Computed values

Formula, System, Method, Remark, Vibrational frequency in the harmonic approximation [cm-1]
alpha-cristobalite SiO2 (101) surface carrying 4.9 × 10¹⁴ single silanols/cm², "gain peak (mostly the Si-O stretch of O bonded to In and Si) in the infrared difference spectrum (after less before, reacting groups only, field normal to the surface, 20 cm-1 line width) of the step In-O-H* + HfCl4 → In-O-HfCl3* + HCl (earlier: InMe3 binds at O-H and loses Me as CH4, then H2O replaces the grafted group's Me with OH, releasing CH4 (twice)), 1.6 nm² cell", r²SCAN+rVV10, such values missed their lab check in r2SCAN+rVV10; the product may have lower forms, 1064